Calculated properties

The model's only Hf atom bonded to four O and two Pt in the monoclinic HfO2(010) in a stack of monoclinic HfO2(010) between Pt(111) electrodes was studied in PBEsol on r2SCAN geometries (remark: atoms' shifts narrowly missed their lab check; one small model of the interface; the shift's zero is unsure by a few tenths of an eV; the frozen core made Hf's shifts 21% too large in test molecules), where its initial-state Hf 4f binding-energy shift (relative to the mean line 3 to 5.5 Å from the metal in the monoclinic HfO2(010)) equals 0.26 eV.
The model's only Hf atom bonded to six O and one Ti in the monoclinic HfO2(001) in a stack of TiN(111)/HfO2(001)/TiN(111) heterostructure with HfO2 in the monoclinic phase was studied in PBEsol on r2SCAN geometries (remark: atoms' shifts narrowly missed their lab check; one small model of the interface; the shift's zero is unsure by a few tenths of an eV; the frozen core made Hf's shifts 21% too large in test molecules), where its initial-state Hf 4f binding-energy shift (relative to the mean line 3 to 5.5 Å from the metal in the monoclinic HfO2(001)) equals -0.25 eV.
The model's only Hf atom bonded to five O and three Ru in the amorphous HfO2 in a stack of amorphous HfO2 film between (0001)-oriented ruthenium electrodes was studied in PBEsol on r2SCAN geometries (remark: atoms' shifts narrowly missed their lab check; one small model of the interface; the stack has a lower, rebuilt form; the shift's zero is unsure by a few tenths of an eV; the frozen core made Hf's shifts 21% too large in test molecules), where its initial-state Hf 4f binding-energy shift (relative to the mean line 3 to 5.5 Å from the metal in the amorphous HfO2) equals 0.19 eV.
The model's only Hf atom bonded to six O and one Mo in the monoclinic HfO2(010) in a stack of m-HfO2(010) between two Mo(110) contacts (5.6 extra O/nm²) was studied in PBEsol on r2SCAN geometries (remark: atoms' shifts narrowly missed their lab check; one small model of the interface; the shift's zero is unsure by a few tenths of an eV; the frozen core made Hf's shifts 21% too large in test molecules), where its initial-state Hf 4f binding-energy shift (relative to the mean line 3 to 5.5 Å from the metal in the monoclinic HfO2(010)) equals 0.02 eV.
Within PBEsol on HSE06+D3(BJ) geometries, the model's only Hf atom bonded to five O and one S in the amorphous HfO2 in a stack of a-HfO2 on monolayer MoS2 (remark: atoms' shifts narrowly missed their lab check; one small model of the interface; the frozen core made Hf's shifts 21% too large in test molecules) is found to have an initial-state Hf 4f core-level shift relative to the mean line inside amorphous HfO2 of -0.14 eV.
The model's only Hf atom bonded to five O in the amorphous HfO2 in a stack of HfO2 on Ge(001) was studied in PBEsol on HSE06 geometries (remark: atoms' shifts narrowly missed their lab check; one small model of the interface; the frozen core made Hf's shifts 21% too large in test molecules), where its initial-state Hf 4f core-level shift relative to the mean line inside amorphous HfO2 equals -0.33 eV.
Within PBEsol on HSE06 geometries, the model's only Hf atom bonded to five O in the amorphous HfO2 in a stack of overlayer of HfO2 on (001)-oriented GaAs terminated by gallium atoms (remark: atoms' shifts narrowly missed their lab check; one small model of the interface; the frozen core made Hf's shifts 21% too large in test molecules) is found to have an initial-state Hf 4f core-level shift relative to the mean line inside amorphous HfO2 of -0.14 eV.
Within PBEsol on r2SCAN geometries, the model's only Hf atom bonded to four O and one Al in the monoclinic HfO2(001) in a stack of monoclinic HfO2(001) slab confined between the (001) faces of two Ti3AlC electrodes (remark: atoms' shifts narrowly missed their lab check; one small model of the interface; the stack's own moments are left out; the shift's zero is unsure by a few tenths of an eV; the frozen core made Hf's shifts 21% too large in test molecules) is found to have an initial-state Hf 4f binding-energy shift (relative to the mean line 3 to 5.5 Å from the metal in the monoclinic HfO2(001)) of -0.25 eV.